Compound	Space group	Case	expt.	Theory	Remark	Result
MgCN2	R-3m	-	formation enthalpy = -60.3 kcal/mol (298 K)	r2SCAN meta-GGA	-	formation energy per atom -0.75 eV/atom
BeCdGe2P4	I-4	H_i, in the growth that favours it most	-	r2SCAN with HSE06 band edges	-	energy of formation for net charge +1 with the electron chemical potential at the VBM 0.81 eV; energy of formation for net charge 0 with the electron chemical potential at the VBM 2.31 eV; energy of formation for net charge -1 with the electron chemical potential at the VBM 3.07 eV; energy of formation for net charge -2 with the electron chemical potential at the VBM 5.34 eV
Y3Ga5O12	Ia-3d	interstitial O	-	r2SCAN with HSE06 band edges	further charges may be stable	300 K emission peak width (FWHM) for capture of a VBM hole by the -2 charge state 0.73 eV
CaCo2Cl6	C2/m	-	-	r2SCAN+U+rVV10	-	cell volume per atom 26.2 Å^3/atom
ThOTe(001) slab	P4/nmm	outermost layer Te, subsurface Th, from the bulk band edges	-	HSE06 hybrid DFT	-	ionisation energy 6.02 eV
monoclinic double perovskite Sr2NiTeO6	-	V_Te (q = 0), Te-rich	-	r2SCAN+U	-	formation enthalpy 10.60 eV
Ir2S3	Pbcn	Pm on Ir's site, in the growth that favours it most	-	r2SCAN with HSE06 band edges	-	formation energy (E_F = E_g/2) 3.05 eV
Ge7Si9	P1	(120) surface, ending in Ge3Si5 over Ge4Si4 and, on the other side, ending in Ge4Si4 over Ge3Si5	-	r2SCAN meta-GGA	-	average surface formation energy 1.45 J m⁻²; mean surface stress (f_xx + f_yy)/2 (tension positive) 0.3 N/m
Sr2Ge3O8	C2/m	Li_Sr	-	HSE06 hybrid DFT	-	(0/-1) thermodynamic transition level above the valence band edge 1.01 eV; (0/-1) thermodynamic transition level below the conduction band edge 3.65 eV
Ni2W(CN)8	I4/mcm	V_W (q = 0), W-rich	-	r2SCAN meta-GGA	-	formation energy before relaxation 14.65 eV
SrMgSi	Pnma	V_Sr, in the growth that favours it most	-	r2SCAN with HSE06 band edges	-	formation energy (E_F = E_g/2) 1.61 eV
NdP5	P21/m	(010) surface, ending in NdP over P, from the bulk band edges	-	HSE06 hybrid DFT	4f levels left out	ionisation energy 4.49 eV
DyTiGe	P4/nmm	dilute B_Ge	-	r2SCAN meta-GGA	-	enthalpy of solution at saturation 1.49 eV; volume difference relative to the pure host -7.8 Å³ per solute atom
Ca2InOsO6(001) slab	P21/c	outermost layer 2 O, subsurface InOs, from the bulk band edges	-	r2SCAN meta-GGA	-	ionisation energy 5.04 eV
CaFe2Cu2Al8	I4/mmm	random solid solution	-	r2SCAN meta-GGA	-	formation energy per atom -0.28 eV/atom
3R-MoSeS	R3m	V_Mo (q = 0), Mo-rich	-	r2SCAN+rVV10	-	formation energy before relaxation 6.80 eV; change in total magnetic moment 0.0 μB